{"compound": "ScGaAl₂O₆", "space_group": "P-3m1, no. 164", "system": "lattice fixed to that of ScInAl₂O₆", "method": "PBEsol", "static dielectric constant κ": 18.0}
{"compound": "CoNi₅", "space_group": "P2/m, no. 10", "system": "ε_biax = +1% in the (100) plane", "method": "PBEsol", "density of electronic states g(E) within roughly 0.2 eV on either side of the Fermi level [states/eV per atom]": 1.395, "spin polarization P close to the Fermi level [%]": -76.46, "maximum site-projected spin moment [μ_B]": 1.702, "strain energy per atom [meV/atom]": 2.628, "average in-plane stress (σ_xx + σ_yy)/2 (tensile > 0) [GPa]": 4.144}
{"compound": "δ-TaN", "method": "PBEsol", "density of electronic states g(E) within roughly 0.2 eV on either side of the Fermi level [states/eV per atom]": 0.412}
{"compound": "Pt₃Ni₅Ge₃Si₅", "space_group": "Cm, no. 8", "method": "PBEsol", "formation enthalpy [eV/atom]": -0.56}
{"compound": "TeSe₂", "space_group": "Pa-3, no. 205", "method": "EV93", "density of electronic states g(E) within roughly 0.4 eV on either side of the Fermi level [states/eV per atom]": 0.342}
{"compound": "Al₅Ga₃N₈", "space_group": "C222, no. 21", "system": "-1.5% strain applied along the [100] axis", "method": "TASK", "remark": "doubtful", "hole effective mass (harmonic mean over directions) [mₑ]": 0.550}
{"compound": "Ta3Pb", "space_group": "I-42m", "system": "-3% biaxial strain in the (110) plane", "observed": "unstrained Ta3Pb (Pm-3n): band gap = 0 eV (a metal, no gap)", "method": "HSE06", "calculated E_g [eV]": 0.00}
{"compound": "Sr₂GeO₄", "space_group": "Ama2, no. 40", "method": "SCAN", "remark": "doubtful: it includes the strain energy of another functional's geometry", "formation enthalpy [eV/atom]": -2.72}
{"compound": "Eu₂BiSb₂", "space_group": "Immm, no. 71", "system": "-1% strain applied along the [010] axis", "method": "BEEF-vdW", "calculated E_g [eV]": 0.00}
{"compound": "Ni₇Ag₂", "space_group": "P-62m, no. 189", "method": "r2SCAN", "c44 [GPa]": 20.62, "maximum site-projected spin moment [μ_B]": 0.848}
{"compound": "K2MgIBr3", "space_group": "Immm", "system": "at 1.5 GPa", "method": "HSE06", "calculated E_g [eV]": 4.69}
{"compound": "TlNO₂", "space_group": "P3₁21, no. 152", "method": "r2SCAN", "remark": "doubtful", "hole effective mass (harmonic mean over directions) [mₑ]": 1.566}